DFT results

Li4V3OF11 [P1] by r²SCAN+U (remark: the magnetic order is undecided) → net magnetic moment μ 0.32 μ_B/atom